Simulation summary

According to r²SCAN, Nb2Mn2FeAl (Cmcm) (remark: doubtful: it includes the strain energy of another functional's geometry) has a formation energy of -0.13 eV atom⁻¹.

According to GGA-PBEsol, ordered PbS₀.₂Se₀.₈ (Immm) has a formation energy of -0.54 eV atom⁻¹.